Simulation summary

According to scalar-relativistic LDA, a single gas-phase pair of neutral O and Ag atoms (lowest electronic state found, relative to the separate atoms) (remark: not checked against measurements) has a potential energy of interaction with the atoms 1.1 Å apart of 27.54 eV, a potential energy of interaction with the atoms 1.2 Å apart of 15.11 eV, a potential energy of interaction with the atoms 1.3 Å apart of 7.389 eV, a potential energy of interaction with the atoms 1.4 Å apart of 2.660 eV, a potential energy of interaction with the atoms 1.5 Å apart of -0.163 eV and a potential energy of interaction with the atoms 1.6 Å apart of -1.777 eV.
At the scalar-relativistic r2SCAN level, a single gas-phase pair of neutral Zr and Mo atoms (lowest electronic state found, relative to the separate atoms) (remark: not checked against measurements; r2SCAN's free Zr atom has a configuration that isn't the lowest in CCSD(T)) shows a potential energy of interaction with the atoms 1 Å apart of 183.9 eV, a potential energy of interaction with the atoms 1.1 Å apart of 110.6 eV, a potential energy of interaction with the atoms 1.2 Å apart of 66.10 eV, a potential energy of interaction with the atoms 1.3 Å apart of 38.63 eV, a potential energy of interaction with the atoms 1.4 Å apart of 21.55 eV and a potential energy of interaction with the atoms 1.5 Å apart of 11.04 eV.
At the scalar-relativistic r2SCAN level, a single gas-phase pair of neutral Sc and Re atoms (lowest electronic state found, relative to the separate atoms) (remark: not checked against measurements) shows a potential energy of interaction with the atoms 0.3 Å apart of 8893.4 eV, a potential energy of interaction with the atoms 0.35 Å apart of 5941.5 eV, a potential energy of interaction with the atoms 0.4 Å apart of 4070.2 eV, a potential energy of interaction with the atoms 0.45 Å apart of 2846.7 eV, a potential energy of interaction with the atoms 0.5 Å apart of 2041.5 eV and a potential energy of interaction with the atoms 0.6 Å apart of 1120.4 eV.
At the scalar-relativistic r2SCAN level, a single gas-phase pair of neutral Mn and Cu atoms (lowest electronic state found, relative to the separate atoms) (remark: not checked against measurements) shows a potential energy of interaction with the atoms 2 Å apart of -1.269 eV and a potential energy of interaction with the atoms 2.2 Å apart of -1.743 eV.
At the scalar-relativistic LDA level, an isolated pair of neutral Mg and Os atoms (lowest electronic state found, relative to the separate atoms) (remark: not checked against measurements) shows a potential energy of interaction with the atoms 0.25 Å apart of 8618.0 eV, a potential energy of interaction with the atoms 0.3 Å apart of 5482.3 eV, a potential energy of interaction with the atoms 0.35 Å apart of 3666.5 eV, a potential energy of interaction with the atoms 0.4 Å apart of 2552.3 eV, a potential energy of interaction with the atoms 0.45 Å apart of 1823.4 eV and a potential energy of interaction with the atoms 0.5 Å apart of 1320.9 eV.
According to scalar-relativistic ωB97M-V, a single gas-phase pair of neutral Al and Pt atoms (lowest electronic state found, relative to the separate atoms) (remark: not checked against measurements) has a potential energy of interaction with the atoms 0.6 Å apart of 814.0 eV, a potential energy of interaction with the atoms 0.7 Å apart of 480.4 eV and a potential energy of interaction with the atoms 0.8 Å apart of 295.2 eV.
According to scalar-relativistic LDA, a single gas-phase pair of neutral Li and V atoms (lowest electronic state found, relative to the separate atoms) (remark: not checked against measurements) has a potential energy of interaction with the atoms 1.3 Å apart of 4.290 eV, a potential energy of interaction with the atoms 1.4 Å apart of 2.853 eV, a potential energy of interaction with the atoms 1.5 Å apart of 1.744 eV, a potential energy of interaction with the atoms 1.6 Å apart of 0.977 eV, a potential energy of interaction with the atoms 1.8 Å apart of -0.110 eV and a potential energy of interaction with the atoms 2 Å apart of -0.817 eV.
At the scalar-relativistic ωB97M-V level, a single gas-phase pair of neutral Ni and Kr atoms (lowest electronic state found, relative to the separate atoms) (remark: not checked against measurements) shows a potential energy of interaction with the atoms 1.2 Å apart of 41.36 eV, a potential energy of interaction with the atoms 1.3 Å apart of 26.27 eV, a potential energy of interaction with the atoms 1.4 Å apart of 16.63 eV, a potential energy of interaction with the atoms 1.5 Å apart of 10.46 eV, a potential energy of interaction with the atoms 1.6 Å apart of 6.558 eV and a potential energy of interaction with the atoms 1.8 Å apart of 2.659 eV.
At the scalar-relativistic Hartree-Fock level, a single gas-phase pair of neutral Be and O atoms (lowest electronic state found, relative to the separate atoms) (remark: not checked against measurements) shows a potential energy of interaction with the atoms 1.2 Å apart of -1.388 eV.
At the scalar-relativistic ωB97M-V level, an isolated pair of neutral In and Re atoms (lowest electronic state found, relative to the separate atoms) (remark: not checked against measurements; lacks spin-orbit coupling, which matters here) shows a potential energy of interaction with the atoms 1.8 Å apart of 9.900 eV, a potential energy of interaction with the atoms 2 Å apart of 3.712 eV, a potential energy of interaction with the atoms 2.2 Å apart of 1.122 eV and a potential energy of interaction with the atoms 2.4 Å apart of -0.206 eV.
At the scalar-relativistic PBE0 level, the isolated neutral Ne–Ne diatomic system (lowest electronic state found, relative to the separate atoms) (remark: the same calculation in r2SCAN missed its lab check on noble gases' repulsion below 80 eV) shows a potential energy of interaction with the atoms 0.1 Å apart of 7646.4 eV, a potential energy of interaction with the atoms 0.125 Å apart of 5365.0 eV, a potential energy of interaction with the atoms 0.15 Å apart of 3959.3 eV, a potential energy of interaction with the atoms 0.2 Å apart of 2394.9 eV, a potential energy of interaction with the atoms 0.25 Å apart of 1568.9 eV and a potential energy of interaction with the atoms 0.3 Å apart of 1060.3 eV.
At the scalar-relativistic r2SCAN level, a single gas-phase pair of neutral N and S atoms (lowest electronic state found, relative to the separate atoms) (remark: not checked against measurements) shows a potential energy of interaction with the atoms 0.35 Å apart of 785.9 eV, a potential energy of interaction with the atoms 0.4 Å apart of 557.9 eV, a potential energy of interaction with the atoms 0.45 Å apart of 408.6 eV, a potential energy of interaction with the atoms 0.5 Å apart of 308.3 eV, a potential energy of interaction with the atoms 0.6 Å apart of 188.9 eV and a potential energy of interaction with the atoms 0.7 Å apart of 117.7 eV.
At the scalar-relativistic CCSD(T) level, a single gas-phase pair of neutral Sn and Bi atoms (lowest electronic state found, relative to the separate atoms) (remark: not checked against measurements; lacks spin-orbit coupling, which matters here) shows a potential energy of interaction with the atoms 1.2 Å apart of 151.4 eV, a potential energy of interaction with the atoms 1.3 Å apart of 98.13 eV, a potential energy of interaction with the atoms 1.4 Å apart of 64.04 eV, a potential energy of interaction with the atoms 1.5 Å apart of 41.88 eV, a potential energy of interaction with the atoms 1.6 Å apart of 27.23 eV and a potential energy of interaction with the atoms 1.8 Å apart of 10.75 eV.
At the scalar-relativistic PBE0 level, a single gas-phase pair of neutral Ru and In atoms (lowest electronic state found, relative to the separate atoms) (remark: not checked against measurements) shows a potential energy of interaction with the atoms 0.35 Å apart of 8457.7 eV, a potential energy of interaction with the atoms 0.4 Å apart of 5803.1 eV, a potential energy of interaction with the atoms 0.45 Å apart of 4160.8 eV, a potential energy of interaction with the atoms 0.5 Å apart of 3084.9 eV, a potential energy of interaction with the atoms 0.6 Å apart of 1764.1 eV and a potential energy of interaction with the atoms 0.7 Å apart of 1012.6 eV.
At the scalar-relativistic CCSD(T) level, a single gas-phase pair of neutral Tc and Pd atoms (lowest electronic state found, relative to the separate atoms) (remark: not checked against measurements; less sure, as one determinant describes the pair poorly) shows a potential energy of interaction with the atoms 1.8 Å apart of 2.646 eV, a potential energy of interaction with the atoms 2 Å apart of -0.735 eV and a potential energy of interaction with the atoms 2.2 Å apart of -1.873 eV.
At the scalar-relativistic MP2 level, a single gas-phase pair of neutral Ne and Zr atoms (lowest electronic state found, relative to the separate atoms) (remark: not checked against measurements) shows a potential energy of interaction with the atoms 2.6 Å apart of 0.341 eV and a potential energy of interaction with the atoms 2.8 Å apart of 0.240 eV.